DFT results

crystal  symmetry  system  functional  remark  specific surface energy [J/m²]  measured
MoTaCa2O6 (110)  P2_1/c, #14  -  r2SCAN+U  -  1.48  -
Mg(SCN)2  C2/m  (11-2) surface  r2SCAN  -  0.13  -
Cd(C6H6PO2)Cl·H2O (100)  C2/c, #15  -  r2SCAN+rVV10  -  0.17  -
fcc Cu (331)  -  -  r2SCAN+rVV10  -  2.12  Cu (Fm-3m): mean surface energy = 1.65 J/m² (solid-vapor)
Mo5Ta7 (201)  Cmmm, #65  -  r2SCAN  -  2.82  -
Zr2SrRaO6 (001)  P4/mmm, #123  -  r2SCAN  -  1.08  -
W3B (011)  Cmcm, #63  -  r2SCAN  -  3.30  -
MgSi23  Pm-3n  (100) surface  r2SCAN  -  1.15  -
AuHgCuSiS4 (105)  I-4, #82  -  r2SCAN  perhaps lowered by a distortion  0.29  -
Ba3LaO4  C2/m  (001) surface  r2SCAN+rVV10  -  0.62  -
Ru2Ta (103)  I4/mmm, #139  -  r2SCAN  -  2.37  -
Sn2Zn3O7 (001)  Cmc2_1, #36  -  r2SCAN  may be polar  1.50  -
ScEr3S6 (30-1)  P2_1/m, #11  -  r2SCAN+rVV10  -  0.87  -
Fe13Si2 (101)  P-1, #2  -  r2SCAN  -  2.35  -
Zr4YN6 (131)  C2/m, #12  -  r2SCAN  -  1.27  -
W2RbO6 (10-11)  R3m, #160  -  r2SCAN  -  0.67  -
NbTaB (101)  Cmcm, #63  -  r2SCAN+rVV10  -  3.16  -
ZnIrHf (210)  Pnma, #62  -  r2SCAN  -  1.57  -
BaBS3 (102)  P2_1/c, #14  -  r2SCAN  -  0.31  -
In4Se (110)  I4/m, #87  -  r2SCAN+rVV10  perhaps lowered by a distortion  0.41  -
Ca2ScNbO6  P21/c  (111) surface  r2SCAN  -  1.33  -
BaCd  Pm-3m  (110) surface  r2SCAN  -  0.46  -
CdNi4Yb (311)  F-43m, #216  -  r2SCAN  -  1.72  -
Bi2Ag2Sr (001)  P4/nmm, #129  -  r2SCAN  -  0.50  -